DFT results

Compound  Case  Method  Remark  Result
clean Cu(110)  reaction [C5H14NSi]* + HfCl4 → Cl* + [C5H14NSi]HfCl3* at a full inhibitor layer of (dimethylamino)trimethylsilane (bound by SiMe3(NMe2) → SiC5H14N* + ½ H2; 1.9 per nm²), in-plane cell area 1.08 nm², pressure of the gas 10 Pa  transition-state theory on r2SCAN+rVV10  not checked against measurements; from a constrained structure, not a true saddle; the top may be a constrained point on the way into the layer; with estimated vibrations  Arrhenius E_a of the reaction from the adsorbed state at 250 °C 0.64 eV; log10 of the first-order pre-exponential factor for reaction of the adsorbed species in s⁻¹ at 250 °C 13.1; log10 of the first-order rate constant for reaction of the adsorbed species, in s⁻¹, at 250 °C 6.9; common logarithm of the rate coefficient for the reverse process (per second) at 250 °C 7.4; log10 of forward reaction events per site per second at 250 °C, disregarding the reverse reaction 4.0
bare cubic TaN(100), distorted  MoCl5 adsorbed on a full inhibitor layer of pyridine (bound by pyridine → C5H4N* + ½ H2; 5.2 per nm²), less one molecule per cell,, 1.54 nm² supercell  transition-state theory on rev-vdW-DF2//r2SCAN+rVV10  not checked against measurements; each molecule is taken to wait as the bound ion; its electronic state is in doubt; the adsorbed precursor is ionized, so this holds only at about one per cell; the ideal slab's distortion is peculiar to this cell; with estimated vibrations  Arrhenius activation energy E_a,des for desorption of the intact molecule, T = 400 °C 1.81 eV; log10 k_des (k_des in s⁻¹) for desorption of the intact molecule at 250 °C -0.6; log10 k_des (k_des in s⁻¹) for desorption of the intact molecule at 400 °C 3.3; log10 k_des (k_des in s⁻¹) for desorption of the intact molecule at 550 °C 5.8